Simulation summary

Task: estimate the r²SCAN+D3(BJ) result for KHCl$_{2}$ in I4/mcm.
Answer: ε(0) 8

Q: What does DFT-PBEsol give for Si$_{2}$TeS$_{3}$ in C2?
A: The ε(0) is 9.

Task: estimate the DFT (r2SCAN) result for Mg$_{4}$Sn$_{3}$GeN$_{8}$ in P1.
Answer: ε(0) 9

Task: estimate the DFT-PBEsol result for R-Nb$_{2}$O$_{5}$.
Answer: ε(0) 25
In experiments on Nb2O5 (amorphous), the static permittivity is 41.4 (ac value).

Task: estimate the DFT (r2SCAN) result for CsBe$_{4}$P$_{3}$ in P4/mmm (remark: doubtful).
Answer: ε(0) 15

Q: What does DFT-PBEsol give for AlRhF$_{6}$ in R$\bar{3}$ (under uniaxial strain of -1.5% in the [1$\bar{1}$00] direction)?
A: The ε(0) is 5.

Task: estimate the DFT (r2SCAN) result for Li$_{4}$AgCl$_{5}$ in R3m (at the lattice parameters of Li$_{4}$AgBr$_{5}$).
Answer: ε(0) 7

Task: estimate the DFT-PBEsol result for Ga$_{2}$SeTe$_{2}$ in Cc (-0.5% biaxial strain parallel to (010)) (remark: doubtful).
Answer: ε(0) 14

Q: What does DFT (r2SCAN) give for Li$_{2}$O in P4$_{2}$/mnm?
A: The ε(0) is 7.
Experimentally, Li2O (Fm-3m) has a static permittivity of 8.1 (single crystal, 298 K).

Q: What does DFT-PBEsol give for Li$_{2}$HgSiS$_{2}$Se$_{2}$ in C2?
A: The ε(0) is 11.

Q: What does DFT-PBEsol give for Bi$_{2}$OTe$_{2}$ in Cmc2$_{1}$ (remark: doubtful)?
A: The ε(0) is 69.

Task: estimate the DFT (r2SCAN) result for K$_{4}$H$_{2}$O$_{2}$BrCl in Pm.
Answer: ε(0) 6

Task: estimate the DFT (r2SCAN) result for Cs$_{6}$B$_{2}$AsP$_{3}$ in P1.
Answer: ε(0) 9

Q: What does DFT-PBEsol give for Mg3GeSe4 in I-42m?
A: The ε(0) is 10.

Q: What does DFT-PBEsol give for LiHg2BSe4 in I-4 (+1.5% biaxial strain in the (001) plane) (remark: doubtful)?
A: The ε(0) is 18.

Q: What does SOGGA give for beta-BeO?
A: The ε(0) is 7.
Measurements on BeO (P63mc) find a static permittivity of 6.7 (at 10 GHz).